DFT-r2SCAN run on bcc iron finished: density of states within about 0.2 eV of the Fermi level = 0.752 states/eV per atom, mean Fermi velocity = 4.377 10⁵ m/s, spin polarisation near the Fermi level = -67.58 %, shear modulus (Hill average) = 63.31 GPa, Young's modulus (Hill average) = 169.5 GPa, elastic constant C11 = 222.0 GPa; vs expt.: shear modulus = 82 GPa (α, 293 K), Young's modulus = 207 GPa (annealed), C11 = 226 GPa (α, 298 K)
DFT-PBE run on TiNbCN [P3m1] finished: density of states within about 0.2 eV of the Fermi level = 0.750 states/eV per atom, mean Fermi velocity = 2.388 10⁵ m/s
r²SCAN+rVV10 run on Pd3Au3Sn2 [Pmm2, No. 25], (001) plane strained biaxially by -2.4%, remaining dimensions unchanged finished: density of states within about 0.2 eV of the Fermi level = 0.358 states/eV per atom
DFT (LDA) run on NbW3 [P4/mmm, No. 123], shear strain of +3% between the [100] and [001] directions finished: density of states within about 0.2 eV of the Fermi level = 0.382 states/eV per atom, mean Fermi velocity = 8.218 10⁵ m/s, energy relative to the unstrained cell = 5.541 meV/atom, shear stress = 3.616 GPa